{"formula": "CoHfO3", "sg": "R-3", "xc": "PET-OMat-S (machine-learned potential)", "shear modulus (VRH average) [GPa]": 59.21, "VRH Young's modulus [GPa]": 157.1, "elastic constant C11 [GPa]": 274.2, "elastic constant C12 [GPa]": 152.0, "elastic constant C13 [GPa]": 88.74, "elastic constant C33 [GPa]": 196.9}
{"formula": "SiC", "sg": "P3m1", "xc": "DFT (PBEsol)", "shear modulus (VRH average) [GPa]": 186.1, "VRH Young's modulus [GPa]": 436.1, "relative total energy (P63mc phase taken as zero) [meV/atom]": 1.01, "ν_VRH": 0.172, "Vickers hardness predicted by an empirical model [GPa]": 28.09, "measured": "SiC (4-layer polytype, P63mc): Young's modulus 437 GPa (ceramic, mixed 4H/6H, powder with 0.38 wt% O, 3.18 g/cm3); SiC (phase not stated): Poisson's ratio 0.14 (ceramic grade SiC-2); SiC (α, P63mc): shear modulus 177 GPa (ceramic, sintered), Vickers hardness 2400 kgf/mm² (pressureless-sintered dense commercial ceramic)"}
{"formula": "ordered GeS0.5Se0.5", "sg": "R3m", "xc": "MACE-MPA-0 (machine-learned potential)", "shear modulus (VRH average) [GPa]": 17.68, "VRH Young's modulus [GPa]": 46.03, "ν_VRH": 0.302, "longitudinal wave velocity of the polycrystalline aggregate [km s⁻¹]": 3.615, "speed of sound (shear waves, polycrystal) [km s⁻¹]": 1.925, "θD from elastic constants [K]": 227.5}
{"formula": "Ge3C", "sg": "Cm", "xc": "PET-OMat-S (machine-learned potential)", "shear modulus (VRH average) [GPa]": 54.00, "VRH Young's modulus [GPa]": 133.7, "ν_VRH": 0.238, "longitudinal wave velocity of the polycrystalline aggregate [km s⁻¹]": 5.363, "speed of sound (shear waves, polycrystal) [km s⁻¹]": 3.146, "θD from elastic constants [K]": 400.0}
{"formula": "Fe2CrO4", "sg": "Imma", "xc": "MACE-MPA-0 (machine-learned potential)", "shear modulus (VRH average) [GPa]": 52.66, "VRH Young's modulus [GPa]": 142.0, "ν_VRH": 0.348, "longitudinal wave velocity of the polycrystalline aggregate [km s⁻¹]": 6.918, "speed of sound (shear waves, polycrystal) [km s⁻¹]": 3.337, "θD from elastic constants [K]": 495.9}
{"formula": "Li2PtH4", "sg": "I4/mmm", "xc": "DFT (PBEsol)", "shear modulus (VRH average) [GPa]": 16.25, "VRH Young's modulus [GPa]": 42.38, "elastic constant C11 [GPa]": 94.37, "elastic constant C12 [GPa]": 9.07, "elastic constant C13 [GPa]": 12.52}
{"formula": "ordered Ba0.5Ca0.5MnO3", "sg": "P4/mmm", "xc": "CHGNet 0.3.0 (machine-learned potential)", "remark": "not the ground state", "shear modulus (VRH average) [GPa]": 23.84, "VRH Young's modulus [GPa]": 66.54, "elastic constant C11 [GPa]": 187.1, "elastic constant C12 [GPa]": 47.93, "elastic constant C13 [GPa]": 79.10, "elastic constant C33 [GPa]": 168.6}
{"formula": "NaCl-type MgTe", "case": "started as rocksalt", "xc": "PET-MAD-S 1.6+D3(BJ) (machine-learned potential)", "shear modulus (VRH average) [GPa]": 32.62, "VRH Young's modulus [GPa]": 79.55, "elastic constant C11 [GPa]": 95.89, "elastic constant C12 [GPa]": 22.91, "elastic constant C44 [GPa]": 30.27}
{"formula": "β-GaSe", "xc": "DFT-LDA", "shear modulus (VRH average) [GPa]": 21.17, "VRH Young's modulus [GPa]": 53.07, "elastic constant C11 [GPa]": 99.78, "elastic constant C12 [GPa]": 27.85, "elastic constant C13 [GPa]": 13.96}
{"formula": "ordered Cd0.5Zn0.5Se", "sg": "P3m1", "xc": "vdW-DF2", "shear modulus (VRH average) [GPa]": 15.45, "VRH Young's modulus [GPa]": 41.22, "elastic constant C11 [GPa]": 61.81, "elastic constant C12 [GPa]": 32.85, "elastic constant C13 [GPa]": 26.28}
{"formula": "YIn2N3", "sg": "P-3m1", "xc": "DFT (PBE)", "shear modulus (VRH average) [GPa]": 84.39, "VRH Young's modulus [GPa]": 214.5, "elastic constant C11 [GPa]": 298.6, "elastic constant C12 [GPa]": 97.15, "elastic constant C13 [GPa]": 80.47}
{"formula": "MgZnHgTe3", "sg": "C222", "xc": "PET-MAD-S 1.6 (machine-learned potential)", "shear modulus (VRH average) [GPa]": 16.05, "VRH Young's modulus [GPa]": 42.55, "maximum zone-centre phonon frequency ω_max of the modelled cell [cm^-1]": 274.6, "energy relative to the Imm2 ordering [meV/atom]": 0.571}